First-principles data

HSE06+BSE run on tetragonal BeCu2F4 in I-42m finished: median optical transition energy = 6.890 eV
HSE06+D3 run on monoclinic S in C2/c finished: shortest S–neighbor distance in the first coordination shell = 2.021 Å, d_max from S to its first coordination shell = 2.054 Å